DFT results

## rhombohedral Sb2Te3 (R-3m), interstitial Ta
r2SCAN+rVV10 results
remark: this charge state isn't settled
distance from the Ta atom to its nearest neighbour, Te (charge +1): 2.55 Å